Calculated properties

[LAK on r2SCAN geometries] a-InGaZnO4, In atom (bonded to 6 O; 2.96 Å from the defect) at an O vacancy holding two H (charge +2; as one H on metal and a hydroxyl; the missing O was bonded to 2 In, 1 Ga and 1 Zn; nearest metals In at 2.0 Å, Zn at 2.1 Å, Ga at 2.3 Å, In at 2.8 Å and Zn at 3.2 Å) (remark: such values missed their lab check, which had only other elements; a learned potential made the glass): indium-115 quadrupolar coupling C_Q = -141 MHz